First-principles data

crystal & case & theory & remark & result \\
\hline
InAs (indium arsenide) & Pb$_{\mathrm{In}}$ center, each chemical potential set to the energy per atom of the pure element & rev-vdW-DF2 with HSE06 band edges & not checked against measurements & energy of defect formation with the Fermi level at the gap centre 0.72 eV; lowest-formation-energy charge state at midgap 1 e \\
m-HfO$_{2}$ (110) slab in vacuum (P21/c, 8 cation layers) & HF coverage of 1 per 38 Å² on each side & r2SCAN+rVV10 & not checked against measurements & interlayer spacing between cation layers 1 and 2 (numbered from the surface, averaged over both faces) 1.385 angstrom; interlayer spacing between cation layers 2 and 3 (numbered from the surface, averaged over both faces) 2.173 angstrom; interlayer spacing between cation layers 3 and 4 (numbered from the surface, averaged over both faces) 1.473 angstrom; interlayer spacing between cation layers 4 and 5 (numbered from the surface, averaged over both faces) 2.129 angstrom \\